1. Pd2GaS3 (space group Cm): PET-MAD-S 1.6 (machine-learned potential) average volume per atom 19.2 Å^3/atom